Calculated properties

crystal  system  method  largest Cl-Al-O angle [degrees]
gaseous AlCl3(OH2)  name: aquatrichloroaluminium  ωB97X-D3(BJ)  105
gaseous AlCl3(thf)  name: trichloro(tetrahydrofuran)aluminium  ωB97X-D3(BJ)  103